[r²SCAN ΔSCF on r²SCAN+rVV10 geometries] clean Pt(111), surface Pt atom (bonded to H and 9 Pt; level with the adsorbate-free surface's top heavy atom; one of 3 alike) beside adsorbed atomic H, areal coverage of 0.94 per square nanometer: EB(Pt 4f7/2) (EF = 0, calibrated to one experimental line) = 70.85 eV, Pt 4f7/2 core-level shift with respect to the substrate line = -0.21 eV, initial-state contribution to the substrate-referenced platinum 4f7/2 binding-energy shift = -0.42 eV, core-hole screening contribution to the Pt 4f7/2 BE shift relative to the substrate signal = 0.21 eV